DFT results

bare Si(100), with buckled dimers (p(2×2)), reaction AlMe2(OiPr) → AlMe(OiPr)* + Me* (dissociative adsorption), 1.18 nm² cell | HSE06-D3(BJ)//r2SCAN+rVV10 (remark: not checked against measurements) | pre-reaction adsorption energy, negative when bound -2.98 eV | energy of reaction, from isolated reactants to product -3.62 eV | reaction energy ΔE, separated reactants → product, at the most favorable site found -3.70 eV
free pair of neutral argon and lanthanum atoms, lowest electronic state found, relative to the separate atoms | scalar-relativistic LDA (remark: not checked against measurements) | interaction energy at a separation of 3.25 Å -0.059 eV | interaction energy at a separation of 3.5 Å -0.054 eV
SiC [P63mc], Al on C's site at the double Shockley stacking fault (6,2) on (0001), 4H polytype, Zhdanov numbers counted towards the Si face, charge -1, relative to its cubic site in the bulk on the polar fault's lower-energy side | HSE06 on r2SCAN geometries (VASP) (remark: not checked against measurements; uncertain by about 0.01 eV from the potential step across the fault) | segregation energy in a cubic-stacked layer 0.9 Å from the fault centre towards the cation face 0.069 eV | site energy at 1.6 Å from the fault center toward the anion face (cubic stacking) 0.139 eV | segregation energy in a cubic-stacked layer 3.5 Å from the fault centre towards the cation face 0.019 eV
interstitial B in a stack of amorphous Al2O3 between Mo(110) electrodes with 6.2 more O per nm², 1.2 Å from the electrode's outer plane at interface 1, 8.9×10¹³ per cm² | HSE06 (remark: one site in one model) | defect-to-electrode electron transfer (Bader charge analysis) 0.30 | Q_Bader(B) 0.38 e
polar orthorhombic hafnia [Pca21], Ba_Hf | DD-RSH-CAM | emission linewidth at 300 K for electron capture by the -1 charge state 0.82 eV
a-Al2O3 with 7.2 F atoms/nm², etch step HBr(g) → Br (on 1 Al) + H (on 1 O) (HBr splitting its H-Br bond, starting over Al and O), 1.11 nm² cell | r2SCAN+rVV10 (remark: one patch of a glass that a learned potential made; the surface is metastable, as it has a lower form; charges from the smooth valence density) | atoms-in-molecules charge on the reacting oxygen atom in the transition structure -1.57 e | atoms-in-molecules charge on the reacting aluminum atom in the transition structure 2.51 e | atoms-in-molecules charge on the reacting bromine atom in the transition structure -0.43 e | atoms-in-molecules charge on the reacting hydrogen atom in the transition structure 0.37 e
an extra Al atom in organosilicate glass (SiCOH) with two methyl groups to three Si, mean over cells' lowest sites | DD-PBE0 on r2SCAN geometries (remark: not checked against measurements; the glass is a bond-switching model) | ε(+1/+2) − Ev 2.71 eV | ε(0/+1) − Ev 7.08 eV
gas-phase dissociation IrCp(CO)2 → IrCp(CO) + CO | ωB97M-V//ωB97X-D3(BJ) (remark: not checked against measurements; a ground state's spin is unsure) | bond dissociation energy at 0 K 2.82 eV